{"compound": "Pd21Mn11", "space_group": "#123", "method": "r²SCAN", "mean on-site interatomic force constant (IFC) for Mn [N/m]": 99, "mean on-site interatomic force constant (IFC) for Pd [N/m]": 133}
{"compound": "Sc2Te3", "space_group": "#71", "method": "r2SCAN+rVV10", "Sc-projected mean phonon frequency [1/cm]": 178, "Te-projected mean phonon frequency [1/cm]": 99}
{"compound": "SrAu2SnSe4", "space_group": "I222", "method": "r2SCAN and r2SCAN+rVV10", "remark": "signs depend on the cell's orientation", "optical-phonon contribution to the Pockels tensor element r41 [pm/V]": 1.07, "optical-phonon contribution to the Pockels tensor element r52 [pm/V]": 0.32, "optical-phonon contribution to the Pockels tensor element r63 [pm/V]": -0.19}
{"compound": "Re2O4Cl5", "space_group": "#1", "method": "r2SCAN+rVV10", "Re-projected mean phonon frequency [1/cm]": 167, "O-projected mean phonon frequency [1/cm]": 472, "Cl-projected mean phonon frequency [1/cm]": 193}